Computed values

DFT-PBE gives a neutral Al vacancy (site 3 of 5) in InAl5N6 in Cm (24-atom cell) (remark: doubtful) a total spin magnetic moment of the cell of 3 Bohr magnetons.
DFT (r2SCAN) predicts that a free-standing 2D crystal of ordered Sn0.75Ge0.25Te0.5S0.5Se has a calculated band-gap energy of 0.00 eV.